DFT results

We ran PBEsol on SrLi<sub>2</sub>Se<sub>2</sub> (I4<sub>1</sub>/amd) and found that its calculated E<sub>gap</sub> is 2.29 eV.

When Rb<sub>2</sub>NiCl<sub>5</sub> (I4mm) is calculated with r2SCAN, the magnetic moment is 0.12 μ_B/atom.

We ran optPBE-vdW on In<sub>2</sub>SnAs (P6<sub>3</sub>/mmc) and found that its ΔE<sub>f</sub> is 0.00 eV/atom.

When CoRhCl<sub>6</sub> (R-3) (at 3 gigapascals) is calculated with rMS-RPBEl, the density of electronic states g(E) within roughly 0.2 eV on either side of the Fermi level is 0.839 states/eV per atom, the spin polarization around the Fermi energy is -14.00 % and the maximum local spin moment is 2.567 μB.